Calculated properties

At the HISS level, a Zn vacancy near the interface of amorphous Al2O3 on ZnO(11-20) (2.3 Å into the ZnO from interface 1) (remark: one site in one model; the defect moves or rebonds away from this site; the same calculation in HSE06 missed its lab check) shows an energy of the +2/+1 transition level relative to the valence-band edge of ZnO of 0.97 eV.

At the r2SCAN+rVV10 level, the etch step (*Si)2(*SiI)SiI + I(g) → Si-I-Si, with the radical bridging the two atoms whose bond has parted (I• breaking the Si-Si back bond) on Si(100)-(2×1):I with one I on each dimer atom (simulation cell with a 1.18 nm² cross-section parallel to the surface) (remark: includes the strain of a crowded layer; its electronic state is in doubt; the saddle may be that of another motion; without the halogen atom's spin-orbit coupling) shows a zero-point correction to the apparent activation barrier, measured from the separated reactants of -0.01 eV.

According to G0W0@ωB97X-D3(BJ)//ωB97X-D3(BJ), gaseous RuCpEt(CO)2 (name: dicarbonyl(cyclopentadienyl)(ethyl)ruthenium) (remark: not checked against measurements) has an electron binding energy of occupied level 7, numbered downward from the highest with degenerate levels taken together of 12.1 eV, an electron binding energy of occupied level 8, numbered downward from the highest with degenerate levels taken together of 12.5 eV, an electron binding energy of occupied level 9, numbered downward from the highest with degenerate levels taken together of 13.7 eV, an electron binding energy of occupied level 10, numbered downward from the highest with degenerate levels taken together of 14.3 eV, an electron binding energy of occupied level 11, numbered downward from the highest with degenerate levels taken together of 14.7 eV and an electron binding energy of occupied level 12, numbered downward from the highest with degenerate levels taken together of 15.1 eV.

According to r²SCAN, Ag migration by the vacancy mechanism in Mo2C in Pbcn (on Mo's site, paired with a vacancy of Mo, axes a < c < b) (remark: not checked against measurements) has a solute–vacancy binding enthalpy at 0 K (positive when the pair is bound) of 0.50 eV.

According to RPBE//r2SCAN+rVV10, the ligand transfer O* + Hhfac → O-H* + hfac*, which hands hfac to a top Si atom (originally bonded to 4 O) on a-SiO2 with 1.4 free OH/nm² (simulation cell with a 1.45 nm² cross-section parallel to the surface) (remark: not checked against measurements; another Si also takes a fifth neighbour, which the equation doesn't show; one patch of a glass that a learned potential made; the site is in a strained three-membered ring; the surface is metastable, as it has a lower form) has a ΔE_rxn from separated reactants to product, lowest-energy surface structure found of 0.03 eV.

At the LAK on r2SCAN geometries level, an O atom (bonded to 1 In, 1 Ga and 1 Zn; 2.92 Å from the defect) at an O vacancy holding one H (charge -1; as H on metal; the missing O was bonded to 2 In and 2 Zn; nearest metals In at 2.2 Å, In at 2.3 Å, Zn at 2.4 Å, Ga at 2.9 Å and Zn at 3.0 Å) in a-In–Ga–Zn–O with cation ratio In:Ga:Zn = 2:1:3 (remark: such values missed their lab check; a learned potential made the glass; it may ionize in a larger cell; metals trap two of the electrons, and in HSE06 such forms are almost never as stable as charge +1) shows a ¹⁷O quadrupole coupling constant (C_Q) of 4.40 MHz.

According to RPBE, interfacial Ni in the Mo(110)/Ta-TaN(0001) coincidence interface (Ta-terminated TaN, WC structure type) (one solute per 1.05 nm² of interface, lattice-matched at 15:14 surface cells with a 0.4° twist, mismatch strain of 1.4% and -0.7% taken up by TaN) (remark: not checked against measurements; an idealized interface, with no sites tried inside the TaN) has a solute binding energy at the most stable site relative to a substitutional site in bulk Mo, negative if bound of -0.47 eV.

At the rev-vdW-DF2 on r2SCAN+rVV10 geometries level, one Mn atom on free-standing graphene with a four-atom hole (one C and its three neighbours) whose 6 rim atoms each carry one H (remark: not checked against measurements) shows a barrier to cross the sheet from its landing position of 0.54 eV.

According to HSE06 on r2SCAN geometries, AlAs:Si (F-43m, N_Si = 3.4×10²⁰ cm⁻³, 1.56% of Al sites) (neutral dopants on a regular lattice, r2SCAN cell of the dopant-free crystal, SOC off) (remark: this method missed its lab check) has a computed electron-induced band gap change in the pristine host (jellium model, equal carrier density) of -0.023 eV, a m*e,opt of the undoped host at matched carrier density with jellium compensation of 0.362 m₀ and a bare plasma energy of the jellium-doped host at the same electron density of 1.14 eV.

According to optB88-vdW//rev-vdW-DF2, SiH3Cl(ads) → SiH2Cl(ads) + H(ads) on Mo3Si(110) (Si termination, F precoverage 17.7 nm⁻²) (1.35 nm² of surface per periodic cell) (remark: not checked against measurements; the surface itself rearranges) has a surface reaction energy ΔE, each adsorbate in its own cell of 1.66 eV.

At the r2SCAN on HSE06 geometries level, a complex of an O interstitial and Cl incorporated on the O sublattice in monoclinic zirconium(IV) oxide in P21/c, no. 14 (charge -2, spin 1/2, on the O site with 3 Zr at a mean 2.09 Å, about C1 symmetry, nucleus: O with 4 Zr at 2.12 to 2.28 Å, 2.12 Å from the atom with the most spin) shows a ¹⁷O quadrupolar coupling constant CQ of -0.37 MHz and a site spin magnetisation (Voronoi-cell integration) of 0.061 electrons.

At the rev-vdW-DF2 on r2SCAN+rVV10 geometries level, one Zr atom on suspended single-layer 1H-MoSe2 with one O substituting for Se on the upper side (remark: the same calculation in r2SCAN+rVV10 missed its lab check; the top is a crossing of two electronic states; the highest hop lies on one face, not in the crossing) shows an energy of the transition state for crossing the sheet, with the free atom as zero of -2.47 eV and a ΔETS for passing through the sheet (ref. adatom on pristine sheet) of 0.10 eV.

According to ωB97X-D3(BJ), gaseous NbCl4(OiPr)⁺ (doublet, cation of: tetrachloro(isopropoxo)niobium) (remark: the ion is at best metastable) has a stockholder (Hirshfeld) charge on Nb of 0.84 e, a least positive Hirshfeld partial charge among the chlorine atoms of -0.06 e, a maximum Hirshfeld partial charge among the Cl atoms of 0.04 e, a Hirshfeld charge q(OiPr) of 0.19 e, a Hirshfeld spin on Nb of 0.01 and a minimum Hirshfeld spin population on any Cl atom of 0.00.

According to HSE06 on r2SCAN+rVV10 geometries, Pca2₁ ZrO2 with Mg on 6.25% and Ta on 12.5% of the cation sites (stress-free, one Zr26Ta4Mg2O64 SQS, homogeneous ferroelectric reversal, oxygen shifting across the cation planes via the Pbcm phase) (remark: not checked against measurements) has a polarisation switching barrier of 169.4 meV per formula unit.

At the r2SCAN+rVV10 level, the etch step (*Ge)GeH3 + *Ge-H → *Ge + *Ge + GeH4(g) (GeH4 leaving, with a neighbour's H; once the site has reacted with 2 H2) on H-terminated Ge(100)-(2×1) (one H per dimer atom) (computational cell spanning 1.28 nm² in the surface plane) (remark: so low a frequency is only rough) shows a transition-state imaginary frequency ν‡ (lower limit) of 86 cm⁻¹.

According to HSE, a complex of O incorporated on the As sublattice and antisite Ga on the As sublattice in gallium monoarsenide (charge 0, spin 1/2, about C1 symmetry, nucleus: As with 4 Ga at 2.46 to 2.52 Å, 3.77 Å from the atom with the most spin) has an eQV_zz/h at the ⁷⁵As nucleus of 30.1 MHz, an electric field gradient asymmetry parameter of 0.62, a site spin magnetisation (Voronoi-cell integration) of 0.076 electrons, a l = 0 projected spin population in the atom's PAW sphere of 0.004 electrons, a net p-electron spin within the atom's projector augmented-wave sphere of 0.039 electrons and a d-projected spin magnetization within the atom's PAW sphere of 0.001 electrons.

At the HSE level, a complex of one nitrogen vacancy and 2 hydrogen atoms near the interface of Si3N4 on the polar surfaces of Al0.25Ga0.75N (1.4 Å deep in Al0.25Ga0.75N, measured from interface 1, its cation face (0001) adjoining Si3N4) (remark: one site in one model) shows a net spin moment, q = -1 of 0.00 μB.

At the BEEF-vdW on rev-vdW-DF2 geometries level, an ordered monolayer of the amine C4H11N (R-NH2 → RNH2*, R = butyl) on pristine Ag(111) (surface density 4.63 molecules per nm², 1 in each cell) (remark: this kind of calculation missed its lab check; such changes were mostly too negative) shows a ΔWF upon coating of -2.25 eV.

At the LAK on r2SCAN geometries level, an O atom (bonded to 3 Ga; 3.02 Å from the defect) at interstitial H (charge -1; as H on metal; nearest metals Ga at 1.5 Å, Ga at 2.4 Å, Ga at 3.1 Å, Ga at 3.2 Å and Ga at 3.3 Å) in amorphous Ga2O3 (remark: such values missed their lab check; a learned potential made the glass; usually not the lowest form at this charge) shows a ¹⁷O quadrupole coupling constant (C_Q) of 4.84 MHz.

At the RPBE ΔSCF on r2SCAN+rVV10 geometries level, a Cl atom (bonded to W, and to Si of the surface; one of 3 alike) of intact adsorbed WCl5 on bare CoSi2(111), ending in a Si-Co-Si trilayer (coverage 0.91 per nm²) (remark: not checked against measurements; may be in another magnetic state; at best metastable, as a reacted form is lower) shows a ΔBE(Cl 2p3/2) vs. Cl bonded to H in HCl(g) (adsorbate-free surface work function Φ added) of -3.54 eV.

At the r2SCAN ΔSCF on r2SCAN+rVV10 geometries level, a Hf atom (in Cl4Hf; bonded to 4 Cl, and to 2 S of the surface) of reacted HfCl4 (turned into Cl4H2HfS (with H2S from the slab, on S and Zn)) on zinc-blende ZnS(110) with one H2S per top-layer Zn, one third dissociated to SH + H (surface coverage 0.82 nm⁻²) (remark: not checked against measurements; the surface is metastable, as it has a lower form; other products may be lower; less sure, as electrons probably drifted into a level that the hole pulls down; less sure for a transition metal in a compound) shows a ΔBE(Hf 4f7/2) vs. gas-phase HfCl4 (reference Hf bonded to 4 Cl) of -2.13 eV and a core-hole screening part of the Hf 4f7/2 CLS relative to Hf coordinated to 4 Cl in an isolated HfCl4 molecule of -1.47 eV.

According to B2GP-PLYP-D3(BJ)//ωB97X-D3(BJ), gaseous PdF(acac) (name: (acetylacetonato)fluoropalladium) (remark: not checked against measurements) has an IE_v of 9.21 eV, an AIE of 8.85 eV, a vertical electron affinity EA_v of 1.74 eV and an adiabatic EA of 2.29 eV.

At the r²SCAN level, a complex of an O vacancy and B incorporated on the Mg sublattice in magnesium monoxide (charge 0, Cs symmetry, local vibrational mode: the highest of 2) (remark: its lab check passed, but had no case like this) shows a ¹¹B→¹⁰B isotope shift of the harmonic frequency for the defect's B atom of 20.1 cm⁻¹.

At the DLPNO-CCSD(T)/CBS//B3LYP-D4 plus ωB97M-V/SMD solvation level, Si–N bond cleavage in SiF3-NHSiH3 (silicon nitride cluster model) via acid hydrolysis with aqueous H3O⁺ (2 additional explicit H₂O, etchant at 1 mol L⁻¹, associative reaction path) (remark: this method missed its lab check; the change with temperature is unreliable; ωB97M-V's Si-N barriers are far below those from measured etch rates) shows a log10 of the pseudo-first-order Eyring rate constant per bond in s⁻¹ at 80 °C and 1 mol/L etchant of 3.1 and a log10 of the pseudo-first-order Eyring rate constant per bond in s⁻¹ at 160 °C and 1 mol/L etchant of 3.1.